## H abstraction from HCOOH* to give COOH* and H* on Mo(110) bearing 1.7 PhEt per nm², 1.75 nm² cell, PhEt: ethylbenzene
harmonic transition-state theory on optB88-vdW//rev-vdW-DF2 results
remark: the same calculation in rev-vdW-DF2 missed its lab check on clean surfaces' barriers; the barrier may be too high, as the path starts above the reactants' lowest state; the search may have missed a lower arrangement of the layer; any barrier to entering the layer is left out
log10 of the reactive sticking probability at 300 °C, assuming no blocking by the layer: 0.0